DFT results

With DFT-PBEsol, we obtain for a Zn substitutional on Zr in monoclinic O2Zr (space group P2_1/c) (q = -2) a minimum zinc–oxygen separation r_min of 2.00 Å, a Zn–O stretching force constant for the nearest O atom of 4.1 eV/Å², a separation of zinc from its 2nd nearest neighbouring oxygen atom of 2.05 Å, a bond-stretching force constant between zinc and its 2nd closest oxygen atom of 2.1 eV/Å², a d(Zn–O) for the 3rd nearest O atom of 2.15 Å and a Zn–O stretching force constant for the 3rd nearest O atom of 0.2 eV/Å².